Simulation summary

| formula | symmetry | case | functional | remark | direction-averaged hole mass m_h (harmonic mean) [m₀] |
|---|---|---|---|---|---|
| Al2 La1 O6 Y1 | P4/mmm, tetragonal | - | r2SCAN | doubtful | 0.865 |
| rutile MgF2 | P42/mnm | - | GLLB-SC | - | 1.209 |
| Cd2 Ga1 In1 O8 Sc2 | C2/m, monoclinic | -3% biaxial strain parallel to (010), zero out-of-plane strain | rev-vdW-DF2 | doubtful | 1.458 |
| Ba1 F4 Ge1 | P4/nmm, tetragonal | - | r2SCAN+rVV10 | - | 1.944 |